First-principles data

According to r2SCAN, Ga3AlN4 (Amm2) (uniaxial strain ∥ [001]: -1.5%) has a lattice parameter a of 3.180 Å, a cell parameter along the b axis of 6.361 Å, a lattice constant c of 8.801 Å, a ρ of 5.451 g/cm3, a nearest-neighbor distance averaged over all atoms of 1.915 Å and a d_min(Al–first shell) of 1.891 Å.
At the HSE06 level, MoRh2Al (I4/mmm) shows a theoretical bandgap energy of 0.0 eV.
According to PET-OMat-S (machine-learned potential), NaLiSc2Te4 (I-4) has a mean atomic volume of 37 Å^3/atom.
At the r2SCAN level, Cs4TlF5 (I4) shows a mean atomic volume of 26 Å^3/atom.